{"compound": "Na8Pd3As", "space_group": "R-3m", "method": "r²SCAN", "volume per atom [Å³ per atom]": 23.6}
{"compound": "Na5I3Br2", "space_group": "Immm, no. 71", "method": "HSE06", "calculated energy gap [eV]": 4.53}